DFT results

- Ni$_{2}$W$_{3}$N (space group P4$_{1}$32, #213), r2SCAN structure: PBEsol + Boltzmann transport with a constant mean free path (remark: the same calculation in r2SCAN missed its lab check) apparent carrier concentration from the magnitude of the mean Hall coefficient at 295 K 3.62 ×10²² cm⁻³, Hall mobility per nm of mean free path at 295 K 0.481 cm²/Vs
- Pd$_{3}$P (space group Pnma, #62), r2SCAN structure, axes c < a < b: HSE06 + Boltzmann transport with a constant mean free path (remark: the same calculation in r2SCAN missed its lab check) apparent carrier concentration from the magnitude of the mean Hall coefficient at 295 K 10.6 ×10²² cm⁻³, Hall mobility per nm of mean free path at 295 K 0.335 cm²/Vs
- VRh3 (space group Pm-3m), r2SCAN structure: r2SCAN+SOC + Boltzmann transport with a constant mean free path (remark: the same calculation in r2SCAN missed its lab check) apparent carrier concentration from the magnitude of the mean Hall coefficient at 295 K 9.02 ×10²² cm⁻³, Hall mobility per nm of mean free path at 295 K 0.739 cm²/Vs
- Zn$_{7}$Mo (space group Fm$\bar{3}$m, #225), r2SCAN structure: PBEsol + Boltzmann transport with a constant mean free path (remark: the same calculation in r2SCAN missed its lab check) apparent carrier concentration from the magnitude of the mean Hall coefficient at 295 K 2.37 ×10²² cm⁻³, Hall mobility per nm of mean free path at 295 K 1.50 cm²/Vs
- BaPd2P2 (space group P4/mmm), r2SCAN structure: PBEsol + Boltzmann transport with a constant mean free path (remark: the same calculation in r2SCAN missed its lab check; so anisotropic that a polycrystal's value can lie far from the mean) apparent carrier concentration from the magnitude of the mean Hall coefficient at 295 K 4.12 ×10²² cm⁻³, Hall mobility per nm of mean free path at 295 K 0.692 cm²/Vs
- PdSr$_{2}$ (space group Pnma, #62), r2SCAN structure, axes b < a < c: r2SCAN + Boltzmann transport with a constant mean free path (remark: this method missed its lab check; the bands' parts of the mean Hall coefficient nearly cancel, so unequal scattering could change even its sign) apparent carrier concentration from the magnitude of the mean Hall coefficient at 295 K 0.604 ×10²² cm⁻³, Hall mobility per nm of mean free path at 295 K 2.44 cm²/Vs
- InAuLa (space group P$\bar{6}$2m, #189), r2SCAN structure: r2SCAN+SOC + Boltzmann transport with a constant mean free path (remark: the same calculation in r2SCAN missed its lab check; so anisotropic that a polycrystal's value can lie far from the mean) apparent carrier concentration from the magnitude of the mean Hall coefficient at 295 K 0.835 ×10²² cm⁻³, Hall mobility per nm of mean free path at 295 K 2.58 cm²/Vs
- Sn$_{2}$Sc (space group I4$_{1}$/amd, #141), r2SCAN structure: r2SCAN + Boltzmann transport with a constant mean free path (remark: this method missed its lab check; so anisotropic that a polycrystal's value can lie far from the mean) apparent carrier concentration from the magnitude of the mean Hall coefficient at 295 K 3.72 ×10²² cm⁻³, Hall mobility per nm of mean free path at 295 K 1.00 cm²/Vs